Simulation summary

PBE0@PBE predicts that cubic ReAgS₄ (Fd-3m, #227) has a calculated E_g (direct) of 2.701 eV.
DFT (PBE) gives K2NiF4-type SnBa₂O₄ (-1.2% equibiaxial strain in (001)) a calculated E_g (direct) of 2.925 eV.